DFT results

Q: What does MACE-MPA-0 (machine-learned potential) give for BaPdNiAl [R3m, no. 160]?
A: The K_0 is 48 GPa.

Task: estimate the rVV10 result for YAlCl6 [C2, no. 5].
Answer: K_0 18 GPa

Task: estimate the DFT-PBEsol result for HfPt2Zn [P4/mmm, no. 123].
Answer: K_0 200 GPa

Q: What does PET-MAD-S 1.6 (machine-learned potential) give for TiNb2Si2 [P4/mbm]?
A: The K_0 is 159 GPa.